Computed values

Calculations on Tc substituting for Zn in zincite (ZnO) (charge +2, spin 1/2, about Cs symmetry, nucleus: Zn with 4 O at 1.91 to 2.19 Å, 3.02 Å from the atom with the most spin) with PBEsol on HSE06 geometries (remark: the ground state is unsure; the isotropic part lacks core polarization) yield a ⁶⁷Zn Fermi contact parameter a of 24.0 MHz and a Zn-67 anisotropic HFCC A_dip (A∥ = A_iso + 2A_dip) of 0.65 MHz.